{"compound": "Ru(CO) adsorbed on the Ru(0001) surface", "method": "rev-vdW-DF2", "shortest adsorbate-surface Ru-Ru bond length [Å]": 2.39, "shortest C–Ru bond length between adsorbate and surface [Å]": 1.99, "ruthenium–carbon bond length in the adsorbate [Å]": 2.03, "carbon–oxygen bond length in the adsorbate [Å]": 1.19}